HSE06 run on SrSe2 in Pnma finished: theoretical direct band gap = 1.14 eV, theoretical electronic band gap Eg with SOC included = 0.92 eV
HSE06 run on CaCl6KSb in P312, #149 finished: theoretical direct band gap = 4.37 eV, theoretical electronic band gap Eg with SOC included = 4.04 eV, theoretical min. direct gap (incl. SOC) = 4.04 eV
HSE06 run on CrLaMgO6Sn in Pc, #7 finished: theoretical direct band gap = 4.09 eV, theoretical electronic band gap Eg with SOC included = 4.09 eV
HSE06 run on CrKO6U in P2_1/c, #14 finished: theoretical direct band gap = 3.50 eV, theoretical electronic band gap Eg with SOC included = 3.34 eV
HSE06 run on Ge2MgO8Sr3 in P-3m1, #164 finished: theoretical direct band gap = 5.65 eV, theoretical electronic band gap Eg with SOC included = 5.65 eV
HSE06 run on Cr3La2O12 in Fddd, #70 finished: theoretical direct band gap = 3.60 eV, theoretical electronic band gap Eg with SOC included = 3.60 eV
HSE06 run on bismuth scandate in R3c, #161 finished: theoretical direct band gap = 4.36 eV, theoretical electronic band gap Eg with SOC included = 3.83 eV, theoretical min. direct gap (incl. SOC) = 3.90 eV
HSE06 run on AgZn2AlS4 in I-42m finished: theoretical direct band gap = 3.09 eV, theoretical electronic band gap Eg with SOC included = 3.09 eV
HSE06 run on CoIrSb6 in C2/m, #12 finished: theoretical direct band gap = 0.46 eV, theoretical electronic band gap Eg with SOC included = 0.46 eV, theoretical min. direct gap (incl. SOC) = 0.46 eV
HSE06 run on Fe4S5 in P4/n, #85 finished: theoretical direct band gap = 2.36 eV
HSE06 run on potassium calcium fluoride in Pnma, #62 finished: theoretical direct band gap = 8.99 eV, theoretical electronic band gap Eg with SOC included = 8.97 eV; vs measured: band gap 10.86 eV
HSE06 run on CrO12Rb2Te3 in R-3m, #166 finished: theoretical direct band gap = 2.49 eV, theoretical electronic band gap Eg with SOC included = 2.31 eV
HSE06 run on ordered KBr0.75Cl0.25 in Pm-3m, #221 finished: theoretical direct band gap = 5.85 eV, theoretical electronic band gap Eg with SOC included = 5.69 eV, theoretical min. direct gap (incl. SOC) = 5.69 eV
r2SCAN+rVV10 run on CeCs2I6 in Fm-3m, #225 finished: theoretical direct band gap = 0.92 eV, theoretical electronic band gap Eg with SOC included = 0.75 eV
HSE06 run on C2H4Li2N2O6S in P21/c finished: theoretical direct band gap = 4.91 eV, theoretical electronic band gap Eg with SOC included = 4.91 eV
r2SCAN+U run on GdNiO3Rb in Cmcm, #63 finished: theoretical direct band gap = 2.36 eV